DFT results

We ran r2SCAN on substitutional molybdenum in diamond (C) (q = +1, 1 unpaired spin) (remark: rough, as its electronic state depends on the k-points) and found that its distance from Mo to C (the 3 nearest C) is 1.85 Å, its stretching force constant between Mo and C (the 3 nearest C) is 31.7 eV/Å², its distance from Mo to C (the 4th nearest C) is 1.87 Å and its stretching force constant between Mo and C (the 4th nearest C) is 30.1 eV/Å². We ran DD-PBE0 on HSE06 geometries on the carbon interstitial complexed with substitutional antimony in diamond cubic Si (charge 0, spin 1/2, about Cs symmetry, nucleus: Si with 1 C at 1.80 Å and 3 Si at 2.33 to 2.41 Å, 3.08 Å from the atom with the most spin) (remark: the isotropic part lacks core polarization) and found that its isotropic ²⁹Si hyperfine coupling a is -57.2 MHz and its axial ²⁹Si hyperfine coupling b (A∥ = a + 2b) is -1.41 MHz. When HfO2:Mg (Pca2₁, 3.12% cation-site substitution, 1.56% of O sites vacant for charge balance) ((001)-oriented film at -1% epitaxial strain, biaxial, one Hf31MgO63 special quasirandom structure, uniform switching through the Pbcm phase, oxygen ions passing through the cation planes) is calculated with r2SCAN+rVV10, the volume per cation site (at the transition state) is 32.17 Å³ and the calculated band gap (at the transition state) is 4.01 eV. When an In atom (bonded to 6 O; 3.51 Å from the defect) at an O vacancy holding two H (charge 0; as two H on metals; the missing O was bonded to 1 In, 1 Ga and 2 Zn; nearest metals Zn at 2.0 Å, Zn at 2.0 Å, Ga at 2.5 Å, In at 2.8 Å and Zn at 3.1 Å) in amorphous mixed oxide of indium, gallium and zinc in the atomic proportions 2:1:2 is calculated with r2SCAN (remark: not checked against measurements; a learned potential made the glass; includes a lasting rearrangement of the glass; with the core hole its sign may differ), the initial-state In 1s binding-energy shift (relative to its element's mean in the defect-free film) is 0.29 eV and the initial-state In 1s binding-energy shift (relative to the same atom without the defect) is 0.32 eV. When an extra Y atom in hydrogenated amorphous silicon nitride (SiN:H) with 20% H (charge +1, mean over cells) is calculated with HSE06 on r2SCAN geometries (remark: not checked against measurements; the glass is a bond-switching model; a lower path may be missing), the barrier to migrate 10 Å from its lowest site is 4.02 eV. We ran HSE06 on Cd on Si's site in β-Si3N4 (space group P63/m) (net spin 1 μB at charge -1 and 0 μB at charge -2) and found that its transition level above valence band (-1/-2) is 1.44 eV and its transition level below conduction band (-1/-2) is 4.32 eV. When intact adsorbed SiPh(OMe)3 on amorphous SiO2 with 4.1 Si-CH3 per nm² (coverage 0.69 per nm²) is calculated with r2SCAN on r2SCAN+rVV10 geometries (remark: one small patch, and a learned potential made the glass), the shift of the vacuum level by the adsorbate (relative to the adsorbate-free surface) is -0.03 eV. When a Zn atom (bonded to 4 O; 2.51 Å from the defect) at interstitial H (charge -1; as H on metal; nearest metals In at 1.8 Å, Zn at 2.0 Å, Zn at 2.4 Å, Zn at 2.5 Å and In at 3.2 Å) in reduced-density amorphous InGaZnO4 (ρ = 5.24 g cm⁻³) is calculated with r2SCAN (remark: such values missed their lab check; a learned potential made the glass; usually not the lowest form at this charge), the quadrupole coupling C_Q of ⁶⁷Zn is 16.1 MHz and the field-gradient asymmetry η is 0.66.